Calculated properties

When a 2D form of alpha-stannous oxide (3L) is calculated with rev-vdW-DF2, the mean distance to the nearest neighbour is 2.245 Å, the height between the outermost atoms is 12.14 Å and the mean spacing of the layers is 4.894 Å.